DFT results

r2SCAN+rVV10//rev-vdW-DF2 predicts that the reaction 1/2 [RhCl(CO)2]2(g) + 1/2 H2(g) → Rh(s) + 2 CO(g) + HCl(g) (remark: this method missed its lab check, putting depositions too far uphill) has a Gibbs free energy of reaction at 200 °C and 1 bar partial pressure of each gas of 0.35 eV, a Gibbs free energy of reaction at 300 °C and 1 bar partial pressure of each gas of 0.07 eV and a Gibbs free energy of reaction at 400 °C and 1 bar partial pressure of each gas of -0.21 eV.